hybrid DFT (HSE06) run on Cl4 Cs2 Mg1 in Pnma, #62, (101) face, outermost layer 2 Cl, subsurface Cs and Cl, from the bulk band edges finished: CBM depth below vacuum = 1.19 eV
hybrid DFT (HSE06) run on Al1 Gd3 O6 in Cmc21, #36, (110) face, outermost layer O, subsurface Gd, O and Al, from the bulk band edges finished: CBM depth below vacuum = 0.16 eV
DFT (r2SCAN) run on Mg6GaO8 in Fm-3m, neutral Ga vacancy, Ga-rich finished: formation energy without structural relaxation = 8.06 eV, ΔM_tot = 3 μ_B
DD-RSH-CAM run on rubidium cadmium trichloride in Pnma, #62, S_Cl defect, Wyckoff position 4c at (0.47, 0.25, 0.1) (remark: further charges may be stable) finished: (+3/+1) charge transition level above the VBM = 1.94 eV, (+3/+1) charge transition level below the CBM = 5.12 eV, (+1/0) charge transition level above the VBM = 3.08 eV, (+1/0) charge transition level below the CBM = 3.97 eV, (0/−1) charge transition level above the VBM = 3.22 eV, (0/−1) charge transition level below the CBM = 3.83 eV
r2SCAN with HSE06 band edges run on Ca2Al2O5 in Ima2, Ca on Al's site, site 4a at 0 0 0.49 (remark: further charges may be stable) finished: PL band width W(300 K) for electron capture by the 0 state = 0.81 eV
hybrid DFT (HSE06) run on zinc diarsenide in P21/c, #14, Te_As defect, at (0.39, 0.58, 0.72) on a 4e lattice site finished: (+1/0) charge transition level above the VBM = 0.71 eV, (+1/0) charge transition level below the CBM = 0.20 eV, (0/−1) charge transition level above the VBM = 0.88 eV, (0/−1) charge transition level below the CBM = 0.04 eV
hybrid DFT (HSE06) run on NbVO4 in C2/m, (010) surface, ending in NbVO4 over NbVO4, from the bulk band edges finished: VBM depth below vacuum = 5.96 eV
r2SCAN+rVV10 with HSE06 band edges run on Ag1 In3 P2 Te2 in P-4m2, #115, O_P defect (remark: further charges may be stable) finished: (0/−1) charge transition level above the VBM = 0.34 eV, (0/−1) charge transition level below the CBM = 0.39 eV
r2SCAN with HSE06 band edges run on zinc-blende GaAs in F-43m, interstitial Li, in the growth that favours it most finished: E_form (EF at midgap) = 0.53 eV
DFT (r2SCAN) run on Hf1 Si1 V1 in P4/nmm, #129, (100) face, outermost layer Hf1 Si1 V1, subsurface Hf1 Si1 V1 finished: direction-averaged surface stress (tensile positive) = 2.6 N/m
hybrid DFT (HSE06) run on quartz (silicon(IV) oxide) in P3221, #154, Hf_Si–S_O center (remark: Hf_Si–S_O(+3) may not be converged; shallow levels aren't counted) finished: maximum stable charge = 3 e
DFT (r2SCAN) run on columbite calcium metaniobate, (010) face, outermost layer 2 O, subsurface 2 O and 2 O finished: shift of the outer O atoms toward the vacuum, relative to the slab midplane = 0.10 Å